Simulation summary

formula; case; method; result
gas-phase formation of SiCl(CH3)2(OCH3) and CH4 from SiCl(CH3)3 and CH3OH by protonolysis; -; ωB97X-D3(BJ); "r(Si–O) for the bond formed in the first product 1.64 Å; MBO of the newly formed Si–O bond in product 1 1.19; Hirshfeld charge q(Si) in the first product 0.43 e; H-C distance (new bond, second product) 1.10 Å; Mayer's bond order for the new hydrogen-carbon bond in the second-listed product 1.00"
second intermediate in the aqueous cleavage of the Si-O bond of Si(OH)3-OH by two HF; "3 further explicit waters, etchant at 1 mol/L, its parts already together, associative path; at this point: adduct"; B3LYP-D4/C-PCM; "length of the Si–O bond to the leaving group 1.854 Å; interatomic distance between Si and F in the new bond 1.710 Å; ∠(new ligand–central atom–leaving group) 179 degrees"
the first transition state in the aqueous cleavage of the Si-O bond of Si(OH)3-OSiF3 (a cluster model of SiO2) by H3PO4; "3 further explicit waters, etchant at 1 mol/L, associative path; at this point: Si-O forms"; B3LYP-D4/C-PCM; "length of the Si–O bond to the leaving group 1.692 Å; unsigned wavenumber of the imaginary mode 139 cm⁻¹; length of the partially formed Si-O bond 2.315 Å; entering group–reaction centre–leaving group angle 176 degrees"
fourth transition state in the aqueous cleavage of the Si-O bond of SiF3-OSi(OH)3 (a cluster model of SiO2) by water (helped by NH4⁺); "3 further explicit waters, etchant at 1 mol/L, associative path; at this point: Si-O breaks"; B3LYP-D4/C-PCM; "length of the Si–O bond to the leaving group 2.190 Å; unsigned wavenumber of the imaginary mode 116 cm⁻¹"
gaseous Si(OMe)2(OiPr); name: isopropoxodimethoxosilicon; ωB97X-D3(BJ); "distance from central Si to ligand O 1.642 Å; min ∠O-Si-O 108 degrees; largest oxygen–silicon–oxygen bond angle 109 degrees"
product complex of the gas-phase reaction Si(OCH3)3(CH2CH2CH3) + Si(OH)3(Si(OH)3) → Si(OCH3)2(Si(OH)3)(CH2CH2CH3) + Si(OH)3(OCH3); "singlet; second reactant: a molecular model of an oxygen vacancy, which is an Si-Si bond; surface modeled: silica"; ωB97X-D3(BJ); "r_Si–O (bond cleaved in the reaction) 4.38 Å; bond order (Mayer) of the Si–O bond broken on going from reactants to products 0.00; d(Si–Si) of the breaking bond 4.12 Å; Si–Si Mayer bond order (breaking bond) 0.00; interatomic distance for the Si-Si bond made in the reaction 2.34 Å; MBO(Si–Si) for the bond made in the reaction 0.88"
second transition state in the aqueous cleavage of the Si-O bond of Si(OH)3-OSO2OH (a cluster model of SiO2 in sulfuric acid) by H3PO4; "3 further explicit waters, etchant at 1 mol/L, associative path; at this point: Si-O breaks and H transfer"; B3LYP-D4/C-PCM; "length of the Si–O bond to the leaving group 1.922 Å; unsigned wavenumber of the imaginary mode 612 cm⁻¹"
first transition state in the aqueous cleavage of the Si-O bond of Si(CH3)(OH)2-OSiH3 (a cluster model of a low-k organosilicate) by water; "3 further explicit waters, in pure water, associative path; at this point: Si-O forms and 2 H transfers"; B3LYP-D4/C-PCM; "length of the Si–O bond to the leaving group 1.778 Å; unsigned wavenumber of the imaginary mode 729 cm⁻¹; length of the partially formed Si-O bond 1.842 Å; entering group–reaction centre–leaving group angle 172 degrees"
gaseous Si(OH)⁻; triplet, anion of: hydroxosilicon; ωB97X-D3(BJ); d(Si–O) 1.750 Å
second intermediate in the aqueous cleavage of the Si-O bond of Si(OH)F2-OSiH3 (a cluster model of SiO2) by HO2⁻ (keeping its O-O bond); "3 further explicit waters, etchant at 1 mol/L, associative path; at this point: adduct"; B3LYP-D4/C-PCM; length of the Si–O bond to the leaving group 1.722 Å
second transition state in the aqueous cleavage of the Si-O bond of SiF3-OB(OH)3⁻ (a cluster model of borosilicate glass) by water; "3 further explicit waters, in pure water, associative path; at this point: H transfer"; B3LYP-D4/C-PCM; "length of the Si–O bond to the leaving group 1.629 Å; unsigned wavenumber of the imaginary mode 666 cm⁻¹"
second intermediate in the aqueous cleavage of the Si-O bond of Si(OH)3-OSiH3 (a cluster model of SiO2) by water; "4 further explicit waters, in pure water, associative path; at this point: adduct"; B3LYP-D4/C-PCM; length of the Si–O bond to the leaving group 2.006 Å
the gas-phase reaction Si(CH3)3(N(CH3)2) + SiF(OH)(OSiH3)2 → Si(CH3)3(OSiF(OSiH3)2) + HN(CH3)2; "second reactant: a molecular model of a silanol beside a fluoride; surface modeled: silica"; ωB97X-D3(BJ); "r(Si–O) for the bond formed in the first product 1.67 Å; MBO of the newly formed Si–O bond in product 1 1.02; Hirshfeld (stockholder) charge on the silicon atom at the site of reaction in the first product 0.46 e; H-N distance (new bond, second product) 1.01 Å; Mayer's bond order for the new hydrogen-nitrogen bond in the second-listed product 0.98"
gas-phase formation of SiBr3OCH3 and HBr from SiBr4 and CH3OH by protonolysis; -; ωB97X-D3(BJ); "r(Si–O) for the bond formed in the first product 1.61 Å; MBO of the newly formed Si–O bond in product 1 1.31; Hirshfeld charge q(Si) in the first product 0.34 e; H-Br distance (new bond, second product) 1.42 Å; Mayer's bond order for the new hydrogen-bromine bond in the second-listed product 0.99"
the first transition state in the aqueous cleavage of the Si-O bond of Si(OH)F2-OSiH3 (a cluster model of SiO2) by HF with HCl; "3 further explicit waters, etchant at 1 mol/L, its parts already together, associative path; at this point: Si-F forms and H transfer"; B3LYP-D4/C-PCM; "length of the Si–O bond to the leaving group 1.602 Å; unsigned wavenumber of the imaginary mode 193 cm⁻¹; length of the partially formed Si-F bond 2.308 Å; entering group–reaction centre–leaving group angle 81 degrees"
the first transition state in the aqueous cleavage of the Si-O bond of Si(OSiH3)2F-OSiH3 (a cluster model of SiO2) by water (helped by H2PO4⁻); "3 further explicit waters, etchant at 1 mol/L, associative path; at this point: Si-O forms"; B3LYP-D4/C-PCM; "length of the Si–O bond to the leaving group 1.640 Å; unsigned wavenumber of the imaginary mode 120 cm⁻¹; length of the partially formed Si-O bond 2.317 Å; entering group–reaction centre–leaving group angle 83 degrees"
first intermediate in the aqueous cleavage of the Si-O bond of SiF3-OSiH3 (a cluster model of SiO2) by OH⁻ with N(CH3)4⁺; "3 further explicit waters, etchant at 1 mol/L, its parts already together, associative path; at this point: adduct"; B3LYP-D4/C-PCM; length of the Si–O bond to the leaving group 1.680 Å
the intermediate in the aqueous cleavage of the Si-O bond of Si(OSiH3)2(OH)-OSiH3 (a cluster model of SiO2) by water (helped by H3PO4); "3 further explicit waters, etchant at 1 mol/L, associative path; at this point: adduct"; B3LYP-D4/C-PCM; length of the Si–O bond to the leaving group 1.644 Å
third transition state in the aqueous cleavage of the Si-O bond of Si(OH)F2-OSiH3 (a cluster model of SiO2) by water (helped by acetic acid); "3 further explicit waters, etchant at 1 mol/L, associative path; at this point: H transfer"; B3LYP-D4/C-PCM; "length of the Si–O bond to the leaving group 1.859 Å; unsigned wavenumber of the imaginary mode 235 cm⁻¹"
third transition state in the aqueous cleavage of the Si-O bond of SiF3-OSiF3 (a cluster model of SiO2) by HF with H3O⁺; "3 further explicit waters, etchant at 1 mol/L, its parts already together, associative path; at this point: H transfer"; B3LYP-D4/C-PCM; "length of the Si–O bond to the leaving group 1.900 Å; unsigned wavenumber of the imaginary mode 500 cm⁻¹"
fourth intermediate in the aqueous cleavage of the Si-O bond of SiF3-OSi(OH)3 (a cluster model of SiO2) by NH3; "3 further explicit waters, etchant at 1 mol/L, associative path; at this point: adduct"; B3LYP-D4/C-PCM; "length of the Si–O bond to the leaving group 1.947 Å; interatomic distance between Si and N in the new bond 1.946 Å; ∠(new ligand–central atom–leaving group) 85 degrees"
fourth transition state in the aqueous cleavage of the Si-O bond of Si(OSi(OH)3)F2-OSi(OH)3 (a cluster model of SiO2) by F⁻; "3 further explicit waters, etchant at 1 mol/L, associative path; at this point: H transfer"; B3LYP-D4/C-PCM; "length of the Si–O bond to the leaving group 1.735 Å; unsigned wavenumber of the imaginary mode 514 cm⁻¹"
gaseous Si(O)H2; name: dihydridooxosilicon; ωB97X-D3(BJ); "d(Si–O) 1.515 Å; distance from central Si to ligand H 1.482 Å; H–Si–H angle 112 degrees; θ(H–Si–O) 124 degrees"
first intermediate in the aqueous cleavage of the Si-O bond of Si-OH at a corner of the cage Si4O6, whose other corners bear H (a cluster model of SiO2) by HF2⁻; "3 further explicit waters, etchant at 1 mol/L, associative path; at this point: adduct"; B3LYP-D4/C-PCM; "length of the Si–O bond to the leaving group 1.673 Å; interatomic distance between Si and F in the new bond 1.692 Å; ∠(new ligand–central atom–leaving group) 87 degrees"